Calculated properties

Compound & Space group & Case & experimental value & Theory & Remark & Result \\
\hline
CGe3Pb2 & Cm & at 6 GPa & - & MACE-MPA-0 (machine-learned potential) & - & lowest Γ-point phonon frequency excluding acoustic modes (imaginary reported as negative) 34.50 cm^-1 \\
AuNbTaTi & P4mm & - & - & M06-SX & - & theoretical electronic band gap 0.0 eV \\
Co2LiSi & Fm-3m & on the lattice of LiRh2Si & - & MACE-MPA-0 (machine-learned potential) & - & lowest Γ-point phonon frequency excluding acoustic modes (imaginary reported as negative) 147.5 cm^-1 \\
CuGaRh2 & Fm-3m & - & - & rSCAN & - & N(E) within ~0.2 eV of E_F 0.897 states/eV per atom; average Fermi velocity 3.853 10⁵ m/s \\
Si4Ta4Ti3Zr & I4mm & - & - & PBEsol+DMFT & - & largest screened d-shell local moment in the paramagnetic phase 0.127 Bohr magnetons; largest instantaneous d-shell moment m_inst 1.637 Bohr magnetons; quasiparticle mass renormalization 1.090 \\
Si3Sn7 & R3m & - & - & PET-OMAD-S (machine-learned potential) & - & B_0 49 GPa \\
La2MgPt2 & Immm & - & - & SevenNet-0 (machine-learned potential) & doubtful: it relaxed to a cell whose proportions differ from the given one's by over 8% & average volume per atom 25 Å³ per atom \\
Ba2SrZn & P4mm & - & - & HSE06 & - & lowest Γ-point phonon frequency excluding acoustic modes (imaginary reported as negative) 30.99 cm^-1 \\
LuNi & Pm-3m & on the lattice of ScNi & - & r2SCAN & - & total magnetic moment per atom 0.0 μB per atom \\
AgRbSeTe2 & C2/c & - & - & MACE-MPA-0 (machine-learned potential) & - & B_0 23 GPa \\
O2Zr & C2/m & on the lattice of SnO2 & O2Zr (phase not stated): band gap 5.8 eV (gate oxide) & HSEsol & - & theoretical electronic band gap 5.6 eV \\
Ga2GeLi & P4/mmm & - & - & PBEsol & doubtful & average Fermi velocity 12.66 10⁵ m/s \\